DFT results

compound	symmetry	system	functional	remark	result
Ti3S3Se2Te	R3, #146	+2.4% uniaxial strain along [0001]	AM05	-	density of states within about 0.2 eV of the Fermi energy 0.346 states/eV per atom
Mo4TiNb3	P4/mmm, #123	-	PBEsol	-	density of states within about 0.2 eV of the Fermi energy 0.896 states/eV per atom
Zr3VC2N2	P-6m2	-	r2SCAN	-	density of states within about 0.2 eV of the Fermi energy 0.374 states/eV per atom
beta-tin	I41/amd, #141	+1.6% biaxial strain in the (100) plane	optB88-vdW	-	density of states within about 0.2 eV of the Fermi energy 0.514 states/eV per atom; mean Fermi speed 11.97 10⁵ m/s; E(ε) − E(0) 2.243 meV/atom; half-trace of the in-plane stress tensor (compression negative) 0.251 GPa
MoWAu8	Cmmm	-	r2SCAN+rVV10	-	density of states within about 0.2 eV of the Fermi energy 0.452 states/eV per atom
PdZr8	I4/mmm, #139	on the lattice of Ta8Pd	HISS	-	density of states within about 0.2 eV of the Fermi energy 0.982 states/eV per atom
SnZrYC	P-6m2, #187	-	r2SCAN+SOC	-	density of states within about 0.2 eV of the Fermi energy 0.293 states/eV per atom
PdNi2AgIn2	Cmmm	-	r2SCAN	-	density of states within about 0.2 eV of the Fermi energy 0.548 states/eV per atom
MgLa3O	Pm-3m	-	WC	doubtful	density of states within about 0.2 eV of the Fermi energy 0.678 states/eV per atom
Zr3Ir2PdAl3	P-62m	-	HSE06	-	density of states within about 0.2 eV of the Fermi energy 0.375 states/eV per atom
α′-InAg3	Pm-3m, #221	+1% uniaxial strain along [111]	r2SCAN	-	density of states within about 0.2 eV of the Fermi energy 0.290 states/eV per atom; mean Fermi speed 12.67 10⁵ m/s
Ga3PtBa	I4mm, #107	-	r2SCAN	-	density of states within about 0.2 eV of the Fermi energy 0.449 states/eV per atom; directionally averaged bare plasma frequency 5.101 eV; in-plane Drude plasma frequency 5.528 eV; ħω_p,c 4.116 eV; orientationally averaged ρλ figure of merit 13.70 10⁻¹⁶ Ω m²; basal-plane resistivity scaling figure of merit (ρ_0λ) 11.49 10⁻¹⁶ Ω m²
Ti2Hf	P-62m, #189	-	LDA	-	density of states within about 0.2 eV of the Fermi energy 0.995 states/eV per atom
VHfCN	I41md	-	mBEEF	-	density of states within about 0.2 eV of the Fermi energy 0.508 states/eV per atom
CuCo2Zr2	Immm, #71	-	AM05	-	density of states within about 0.2 eV of the Fermi energy 0.926 states/eV per atom
W3Ge5As	C2, #5	on the lattice of Ta3Ge5As	optPBE-vdW	-	density of states within about 0.2 eV of the Fermi energy 0.436 states/eV per atom
PtRu2	P63/mmc, #194	-	r2SCAN	-	density of states within about 0.2 eV of the Fermi energy 1.126 states/eV per atom; directionally averaged bare plasma frequency 7.232 eV; in-plane Drude plasma frequency 7.589 eV; ħω_p,c 6.460 eV; orientationally averaged ρλ figure of merit 5.076 10⁻¹⁶ Ω m²; basal-plane resistivity scaling figure of merit (ρ_0λ) 4.874 10⁻¹⁶ Ω m²
Ag3Pd5	Cmmm, #65	+1.6% uniaxial strain along [010]	SCAN	-	density of states within about 0.2 eV of the Fermi energy 0.751 states/eV per atom
Ni2ScLa	Amm2, #38	-	optB86b-vdW	-	density of states within about 0.2 eV of the Fermi energy 0.751 states/eV per atom; mean Fermi speed 3.350 10⁵ m/s
Al2Co3V	P4/mmm, #123	-1.2% uniaxial strain along [001]	PBEsol+SOC	-	density of states within about 0.2 eV of the Fermi energy 0.781 states/eV per atom; largest local spin magnetic moment μ_spin 0.658 μ_B; maximum absolute site-resolved orbital moment m_orb 0.019 μ_B
MoHfGe2	R-3m, #166	-	BEEF-vdW	-	density of states within about 0.2 eV of the Fermi energy 0.655 states/eV per atom; mean Fermi speed 2.822 10⁵ m/s
RhCoLa	Imma, #74	-	r2SCAN	not the ground state	density of states within about 0.2 eV of the Fermi energy 0.585 states/eV per atom; spin polarisation near the Fermi level -23.70 %; largest local spin magnetic moment μ_spin 1.735 μ_B
ZnFeSb	P4/nmm	-	r2SCAN+rVV10	doubtful: a missing or small moment may come from starting with too little spin, or none	density of states within about 0.2 eV of the Fermi energy 0.606 states/eV per atom
Ag4CaP2	Cmmm, #65	at 10 GPa	SOGGA	-	density of states within about 0.2 eV of the Fermi energy 0.234 states/eV per atom